Simulation summary

## rock-salt ScSb (space group Fm-3m), (001) surface, 11.8 Å film
DFT (PBE) results
mean distance to the nearest neighbour: 2.907 Å
distance between the film's outermost nuclei: 9.143 Å
shortest distance between two atoms: 2.858 Å